Calculated properties

MgTlInCl4 (space group Cm, No. 8) by HSE06 (remark: doubtful: it includes the strain energy of another functional's geometry) -> mixing enthalpy with respect to C2/m MgTl2Cl4 and C2/m MgIn2Cl4 2.424 meV atom⁻¹